DFT results

According to DFT (r2SCAN), an O atom (bonded to 2 In and 1 Zn; 3.74 Å from the defect) at an O vacancy holding two H (charge 0; as two H on metals; the missing O was bonded to 2 In and 1 Ga; nearest metals Ga at 1.9 Å, In at 2.0 Å, In at 2.5 Å, Zn at 3.1 Å and Ga at 3.4 Å) in amorphous InGaZnO4 (cooled at 3 K/ps) (remark: such values missed their lab check; a learned potential made the glass) has a C_Q (e²qQ/h) of ¹⁷O of 4.68 MHz and an EFG asymmetry parameter η of 0.78.